Q: What does HSE06 give for IrFe4Ru4 [I4/mmm] (remark: doubtful: it includes the strain energy of another functional's geometry)?
A: The energy of mixing from IrRu8 and IrFe8 in the I4/mmm structure is -38.97 meV/atom.